r2SCAN run on double perovskite ScBa2SbO6 finished: mean atomic volume = 13.9 Å³ per atom
r2SCAN run on Pd15Fe3Th2 (P4/mmm) finished: net spin moment = 0.00 μ_B/atom